Simulation summary

monoclinic zirconium oxide, As_O, threefold-coordinated O site, charge state +5, As relaxed off-site into an interstitial–vacancy-like configuration, free-carrier scattering neglected, defect concentration 1×10²⁰ cm⁻³ / HSE06 (partly with r2SCAN force constants) + T-matrix and Boltzmann transport (remark: the same calculation in r2SCAN missed its lab check on dopants that give free carriers; the defect's scattering is probably a little low; the host's anharmonic force constants fit less well than usual) / average inverse phonon lifetime due to defects at 1.5 THz: 18 ns⁻¹ / average inverse phonon lifetime due to defects at 2 THz: 190 ns⁻¹ / average inverse phonon lifetime due to defects at 3 THz: 180 ns⁻¹ / average inverse phonon lifetime due to defects at 4 THz: 230 ns⁻¹ / average inverse phonon lifetime due to defects at 6 THz: 280 ns⁻¹ / average inverse phonon lifetime due to defects at 8 THz: 280 ns⁻¹
rhombohedral IGZO (ZnInGaO4) (R3m), vanadium incorporated on the Zn sublattice, ordered cell, 1 × 10²⁰ defects per cm³, each with charge +1 and 2 unpaired electrons, no phonon scattering by free carriers / r2SCAN + T-matrix and Boltzmann transport (remark: this method missed its lab check on dopants that give free carriers; the defect's scattering is probably a little low; leaves out scattering by the defect's spin or reorientation; the real, disordered material conducts heat much less well) / average inverse phonon lifetime due to defects at 0.5 THz: 0.0017 ns⁻¹ / average inverse phonon lifetime due to defects at 1 THz: 0.039 ns⁻¹ / average inverse phonon lifetime due to defects at 1.5 THz: 0.36 ns⁻¹ / average inverse phonon lifetime due to defects at 2 THz: 1.3 ns⁻¹ / average inverse phonon lifetime due to defects at 3 THz: 20 ns⁻¹ / average inverse phonon lifetime due to defects at 4 THz: 19 ns⁻¹
magnesia (MgO), Bi_Mg, 1×10²⁰ cm⁻³ of defects in the +3 charge state, neglecting phonon-carrier scattering / HSE06 (partly with r2SCAN force constants) + T-matrix and Boltzmann transport (remark: the same calculation in r2SCAN missed its lab check on dopants that give free carriers; the defect's scattering is probably a little low) / average inverse phonon lifetime due to defects at 2 THz: 8.7 ns⁻¹ / average inverse phonon lifetime due to defects at 3 THz: 130 ns⁻¹ / average inverse phonon lifetime due to defects at 4 THz: 490 ns⁻¹ / average inverse phonon lifetime due to defects at 6 THz: 120 ns⁻¹ / average inverse phonon lifetime due to defects at 8 THz: 150 ns⁻¹ / average inverse phonon lifetime due to defects at 12 THz: 240 ns⁻¹
rutile SnO2 (P42/mnm), Al on Sn's site, neutral, 1 unpaired electron, 1e20 defects/cm³ / PBEsol (partly with r2SCAN force constants) + T-matrix and Boltzmann transport (remark: the same calculation in r2SCAN missed its lab check; leaves out scattering by the defect's spin or reorientation; sensitive to a small gap between the defect's levels) / average inverse phonon lifetime due to defects at 1.5 THz: 3.0 ns⁻¹ / average inverse phonon lifetime due to defects at 2 THz: 9.1 ns⁻¹ / average inverse phonon lifetime due to defects at 3 THz: 77 ns⁻¹ / average inverse phonon lifetime due to defects at 4 THz: 87 ns⁻¹ / average inverse phonon lifetime due to defects at 6 THz: 110 ns⁻¹ / average inverse phonon lifetime due to defects at 8 THz: 150 ns⁻¹